{"formula": "low-density non-crystalline InGaZnO₄ (mass density 5.53 g/cm³)", "case": "In atom (bonded to 6 O; 2.53 Å from the defect) at interstitial H (charge -1; as H on metal; nearest metals Ga at 1.6 Å, In at 2.5 Å, In at 2.5 Å, Zn at 2.6 Å and Ga at 2.6 Å)", "xc": "r2SCAN", "remark": "such values missed their lab check, which had only other elements; a learned potential made the glass; usually not the lowest form at this charge", "quadrupole coupling C_Q of ¹¹⁵In [MHz]": 140, "field-gradient asymmetry η": 0.73}
{"formula": "a-InGaO (In:Ga = 3:1)", "case": "In atom (bonded to 4 O and 1 H; to 5 O without the defect; 1.86 Å from the defect) at an O vacancy holding one H (charge +1; as H on metal; the missing O was bonded to 1 In and 2 Ga; nearest metals Ga at 2.1 Å, In at 2.3 Å, Ga at 2.7 Å, Ga at 3.3 Å and In at 3.5 Å)", "xc": "r2SCAN", "remark": "such values missed their lab check, which had only other elements; a learned potential made the glass", "quadrupole coupling C_Q of ¹¹⁵In [MHz]": -242, "field-gradient asymmetry η": 0.34}
{"formula": "amorphous In₂O₃", "case": "In atom (bonded to 5 O; 3.35 Å from the defect) at an O vacancy holding two H (charge 0; as two H on metals; the missing O was bonded to 4 In; nearest metals In at 2.0 Å, In at 2.1 Å, In at 2.9 Å, In at 3.2 Å and In at 3.6 Å)", "xc": "LAK on r2SCAN geometries", "remark": "such values missed their lab check, which had only other elements; a learned potential made the glass; the structure isn't a minimum in HSE06", "quadrupole coupling C_Q of ¹¹⁵In [MHz]": 237}
{"formula": "amorphous In-Ga-Zn oxide (In:Ga:Zn = 5:1:6)", "case": "In atom (bonded to 6 O at 2.04 to 2.57 Å), defect-free, quenched sample 4", "xc": "LAK on r2SCAN geometries", "remark": "such values missed their lab check, which had only other elements; a learned potential made the glass", "quadrupole coupling C_Q of ¹¹⁵In [MHz]": -365}
{"formula": "amorphous In-Ga-Zn oxide (In:Ga:Zn = 3:1:2)", "case": "In atom (bonded to 6 O at 2.07 to 2.25 Å), defect-free, quenched sample 5", "xc": "r2SCAN", "remark": "such values missed their lab check, which had only other elements; a learned potential made the glass", "quadrupole coupling C_Q of ¹¹⁵In [MHz]": -203, "field-gradient asymmetry η": 0.19}
{"formula": "a-InZnO (In:Zn = 1:1)", "case": "In atom (bonded to 5 O and 1 H; to 5 O without the defect; 2.36 Å from the defect) at an O vacancy holding one H (charge +1; as H on metal; the missing O was bonded to 4 In; nearest metals In at 2.1 Å, In at 2.2 Å, In at 2.2 Å, In at 2.4 Å and Zn at 3.5 Å)", "xc": "HSE06 on r2SCAN geometries", "remark": "such values missed their lab check, which had only other elements; a learned potential made the glass", "quadrupole coupling C_Q of ¹¹⁵In [MHz]": 167}
{"formula": "amorphous indium gallium zinc oxide with an atomic ratio of In:Ga:Zn = 2:1:1", "case": "In atom (bonded to 5 O and 1 H; to 6 O without the defect; 2.07 Å from the defect) at an O vacancy holding two H (charge +2; as one H on metal and a hydroxyl; the missing O was bonded to 3 In and 1 Zn; nearest metals Zn at 1.8 Å, In at 2.1 Å, In at 2.4 Å, In at 2.4 Å and Ga at 3.8 Å)", "xc": "HSE06 on r2SCAN geometries", "remark": "such values missed their lab check, which had only other elements; a learned potential made the glass", "quadrupole coupling C_Q of ¹¹⁵In [MHz]": 346}